orthorhombic ReMgS4 (Cmmm, No. 65); DFT-PBEsol; net magnetization 0.1 μB per atom
cubic Co7Nb (Fm-3m, No. 225); DFT (r2SCAN); net magnetization 1.2 μB per atom
rhombohedral MnV3Zn2O8 (R-3m, No. 166); DFT (r2SCAN); net magnetization 0.7 μB per atom
hexagonal CuCo3CaB (P6/mmm, No. 191), -0.75% (0001) biaxial strain; DFT (r2SCAN); net magnetization 0.5 μB per atom